DFT results

When In3AgNa2S6 [No. 12] is calculated with PET-OMat-S (machine-learned potential), the polycrystalline shear wave velocity is 2.226 km s⁻¹ and the Θ_D (elastic) is 267.7 K.
We ran MACE-MPA-0 (machine-learned potential) on SnSiC2 [No. 115] and found that its polycrystalline shear wave velocity is 3.980 km s⁻¹ and its Θ_D (elastic) is 556.4 K.
We ran PBE+D3(BJ) on Bi2KCsO6 [No. 225] and found that its polycrystalline shear wave velocity is 3.042 km s⁻¹ and its Θ_D (elastic) is 390.5 K.
We ran PET-MAD-S 1.6 (machine-learned potential) on Sr3BaSi8 [No. 155] and found that its polycrystalline shear wave velocity is 2.811 km s⁻¹ and its Θ_D (elastic) is 324.6 K.
We ran DFT (PBEsol) on Ga3InAl2As2N4 [No. 1] and found that its polycrystalline shear wave velocity is 3.490 km s⁻¹ and its Θ_D (elastic) is 472.3 K.
When SiGe7 [No. 215] is calculated with PET-OMAD-S (machine-learned potential), the polycrystalline shear wave velocity is 2.863 km s⁻¹ and the Θ_D (elastic) is 335.8 K.
When Ga4PAs2Sb [Pmm2] is calculated with GFN1-xTB (tight binding), the polycrystalline shear wave velocity is 2.469 km s⁻¹ and the Θ_D (elastic) is 281.3 K.
We ran MACE-MPA-0 (machine-learned potential) on ZrHfLi4O6 [No. 5] and found that its polycrystalline shear wave velocity is 3.515 km s⁻¹ and its Θ_D (elastic) is 533.3 K.
When In4Sc7YN12 [No. 107] is calculated with MACE-MPA-0+D3(BJ) (machine-learned potential), the polycrystalline shear wave velocity is 4.646 km s⁻¹ and the Θ_D (elastic) is 668.4 K.
We ran PET-MAD-S 1.6 (machine-learned potential) on PbInNb6 [No. 200] and found that its polycrystalline shear wave velocity is 2.322 km s⁻¹ and its Θ_D (elastic) is 290.5 K.
We ran PET-MAD-S 1.6+D3(BJ) (machine-learned potential) on Ag2La6SiGeS14 [No. 143] and found that its polycrystalline shear wave velocity is 2.521 km s⁻¹ and its Θ_D (elastic) is 296.3 K.
We ran PET-OMAD-S (machine-learned potential) on HgZnCd4Te6 [No. 6] and found that its polycrystalline shear wave velocity is 1.526 km s⁻¹ and its Θ_D (elastic) is 158.7 K.
We ran PET-OMAD-S (machine-learned potential) on Cd8Te6SeS [No. 216] and found that its polycrystalline shear wave velocity is 1.485 km s⁻¹ and its Θ_D (elastic) is 156.6 K.
We ran DFT (PBE) on NaLiN2O6 [R-3] and found that its polycrystalline shear wave velocity is 2.792 km s⁻¹ and its Θ_D (elastic) is 410.6 K.
We ran PET-OMAD-S (machine-learned potential) on Ga4AsP3 [P-43m] and found that its polycrystalline shear wave velocity is 3.056 km s⁻¹ and its Θ_D (elastic) is 368.2 K.
When CdZnHg3SeTe4 [No. 8] is calculated with PET-OMat-S (machine-learned potential), the polycrystalline shear wave velocity is 1.502 km s⁻¹ and the Θ_D (elastic) is 154.6 K.
When AlGaSc2N4 [No. 8] is calculated with DFT (r2SCAN), the polycrystalline shear wave velocity is 5.336 km s⁻¹ and the Θ_D (elastic) is 812.1 K.
We ran PET-OMat-S (machine-learned potential) on Cs4SnPb3I12 [Pm] and found that its polycrystalline shear wave velocity is 0.953 km s⁻¹ and its Θ_D (elastic) is 87.02 K.
We ran rigid-ion Morse (force field) on Ba2SiGeO6 [No. 4] and found that its polycrystalline shear wave velocity is 2.024 km s⁻¹ and its Θ_D (elastic) is 260.8 K.
We ran DFT (PBEsol) on AlScYN3 [No. 10] and found that its polycrystalline shear wave velocity is 4.990 km s⁻¹ and its Θ_D (elastic) is 734.6 K.
We ran DFT (PBEsol) on Ca2TiSnO6 [R3] and found that its polycrystalline shear wave velocity is 3.634 km s⁻¹ and its Θ_D (elastic) is 519.0 K.
When ZnCd4Se3S2 [No. 8] is calculated with Stillinger-Weber (force field), the polycrystalline shear wave velocity is 2.561 km s⁻¹ and the Θ_D (elastic) is 288.1 K.
We ran Stillinger-Weber (force field) on Cd4Se2STe [Amm2] and found that its polycrystalline shear wave velocity is 2.278 km s⁻¹ and its Θ_D (elastic) is 247.1 K.
When SnSiGe2O8 [No. 2] is calculated with rigid-ion Morse (force field), the polycrystalline shear wave velocity is 4.907 km s⁻¹ and the Θ_D (elastic) is 762.0 K.